Simulation summary

We ran r²SCAN+rVV10 on trigonal La₂NF₂ (P3̄m1, #164) and found that its calculated band gap is 0.00 eV. We ran r²SCAN on SrAgSbS3 (P21/m) and found that its calculated band gap is 0.99 eV. We ran HSE06 on Cs4K2BiAs (P-6m2) and found that its calculated band gap is 0.54 eV. When K2AgRhCl6 (P-3m1) is calculated with HSE06, the calculated band gap is 2.83 eV. We ran r²SCAN on orthorhombic YRh₂Al₅ intermetallic (Immm, #71) and found that its calculated band gap is 0.00 eV. We ran HSE06 on orthorhombic potassium lithium manganese bromide K₂LiMnBr₅ (Cmc2₁, #36) and found that its calculated band gap is 4.97 eV. When orthorhombic As₃P (Pmm2, #25) is calculated with HSE06, the calculated band gap is 0.00 eV. When cubic rubidium potassium cadmium fluoride Rb₄KCd₃F₁₂ (Im3̄m, #229) is calculated with HSE06, the calculated band gap is 0.00 eV.